Crystal & Symmetry & Functional & Remark & Result & measured \\
\hline
ordered Ga$_{0.75}$Al$_{0.25}$P & R3m & DFT-PBEsol & - & ρ 3.701 g/cm3; average nearest-neighbor distance 2.356 Å; lattice parameter along the a axis 3.851 Å; c lattice constant 37.73 Å; avg. NN distance at the P site (4 neighbors) 2.358 Å & - \\
CoNiAl$_2$ & P4/mmm & DFT (LDA) & - & ρ 6.363 g/cm3; average nearest-neighbor distance 2.436 Å; lattice parameter along the a axis 2.802 Å; c lattice constant 5.703 Å; avg. NN distance at the Al site (14 neighbors) 2.603 Å & - \\
Si9C & Cm & DFT-PBEsol & - & ρ 2.485 g/cm3; average nearest-neighbor distance 2.175 Å; lattice parameter along the a axis 12.21 Å; lattice constant b 3.676 Å; c lattice constant 9.061 Å; conventional-cell β 119.6 degrees & - \\
PtIr$_3$GeSi$_3$ & Pm & DFT-PBEsol & - & ρ 13.18 g/cm3; average nearest-neighbor distance 2.416 Å; lattice parameter along the a axis 5.492 Å; lattice constant b 3.453 Å; c lattice constant 6.172 Å; conventional-cell β 90.43 degrees & - \\
thallium gallium selenide (TlGaSe$_2$) & I222 & DFT-PBE & - & ρ 6.540 g/cm3; average nearest-neighbor distance 2.717 Å; lattice parameter along the a axis 6.780 Å; lattice constant b 7.912 Å; c lattice constant 8.180 Å; average distance from the Tl site to its first coordination shell 3.223 Å & TlGaSe2 (C2/c): density 6.34 g/cm³ (single crystal, 293 K) \\
SnC$_3$O$_8$ & Cmmm & DFT-PBEsol & - & ρ 4.276 g/cm3; average nearest-neighbor distance 1.566 Å; lattice parameter along the a axis 6.393 Å; lattice constant b 6.751 Å; c lattice constant 5.088 Å; avg. NN distance at the C site (6 neighbors) 1.793 Å & - \\
ordered In$_{0.5}$Al$_{0.5}$N & P$\bar{6}$m2 & DFT-PBEsol & - & ρ 5.601 g/cm3; average nearest-neighbor distance 2.053 Å; lattice parameter along the a axis 3.555 Å; c lattice constant 4.600 Å; avg. NN distance at the In site (3 neighbors) 2.053 Å & - \\
NbPt3S4Se4 & P2/m & rVV10 & - & ρ 7.334 g/cm3; average nearest-neighbor distance 2.517 Å; lattice parameter along the a axis 6.313 Å; lattice constant b 3.658 Å; c lattice constant 11.00 Å; conventional-cell β 90.30 degrees & - \\
CsRbMnHgF$_6$ & P4$_2$/mmc & DFT-PBEsol & doubtful & ρ 5.719 g/cm3; average nearest-neighbor distance 2.273 Å; lattice parameter along the a axis 6.244 Å; c lattice constant 8.757 Å & - \\
CuGa$_2$Al$_3$O$_8$ & P1 & DFT-PBE & - & ρ 4.739 g/cm3; average nearest-neighbor distance 1.863 Å; lattice parameter along the a axis 3.102 Å; lattice constant b 5.453 Å; c lattice constant 8.681 Å; avg. NN distance at the Ga site (6 neighbors) 2.064 Å & - \\
LiAgSn & P6$_3$/mmc & DFT-PBE & - & ρ 6.403 g/cm3; average nearest-neighbor distance 2.860 Å; lattice parameter along the a axis 4.782 Å; c lattice constant 6.116 Å; avg. NN distance at the Ag site (11 neighbors) 3.030 Å & - \\
Na$_2$LiGa$_3$S$_3$Se$_3$ & P31c & DFT-PBE & - & ρ 4.103 g/cm3; average nearest-neighbor distance 2.613 Å; lattice parameter along the a axis 6.434 Å; c lattice constant 13.44 Å & - \\